silicon-rich hydrogenated amorphous silicon nitride (SiN:H) with 13% H (modelled as Si52N56H16), reaction Si-N + HCl → Si-Cl + H-N of one molecule with one Si-N bond, at one 1.76 Å bond picked for a low product, with the attacked Si bonded to 1 H, 2 N and 1 Si, and the leaving N to 3 Si at angles of 119° and 125° to the bond, with the molecule beside it, before it reacts by r²SCAN+rVV10 (remark: the glass is a bond-switching model) => distance between the attacked Si and the leaving N 1.79 angstrom, internuclear distance r between the attacked silicon and the chlorine of the attacking molecule 3.74 angstrom, internuclear distance r from the transferred H to the Cl of the attacking molecule 1.31 angstrom, internuclear distance r from the migrating H to the leaving-group N 1.99 angstrom
Si$_{4}$O$_{5}$N$_{2}$ (amorphous), reaction Si-N + HBr → Si-Br + H-N of one molecule with one Si-N bond, pre-reaction complex at a typical Si–N bond (1.73 Å), Si coordinated by 2 O and 2 N, leaving N coordinated by 3 Si, angles to the bond 123° and 125° by r²SCAN+rVV10 (remark: a learned potential made the glass) => distance between the attacked Si and the leaving N 1.76 angstrom, internuclear distance r between the attacked silicon and the bromine of the attacking molecule 2.99 angstrom, internuclear distance r from the transferred H to the Br of the attacking molecule 1.43 angstrom, internuclear distance r from the migrating H to the leaving-group N 2.65 angstrom
Si$_{46}$N$_{32}$C$_{26}$H$_{28}$ model of a-SiCN:H at 21 at% H, reaction Si-N + H2 → Si-H + H-N of one molecule with one Si-N bond, product of attack at the Si of one SiN4 unit, on a typical 1.79 Å bond whose leaving N was shared by 3 Si at 115° and 124° to it by r²SCAN+rVV10 (remark: the glass is a bond-switching model) => distance between the attacked Si and the leaving N 3.23 angstrom, internuclear distance r between the target silicon and the molecule's hydrogen atom that attacks it 1.40 angstrom, r(attacking H···transferred H) 1.74 angstrom, internuclear distance r from the migrating H to the leaving-group N 1.02 angstrom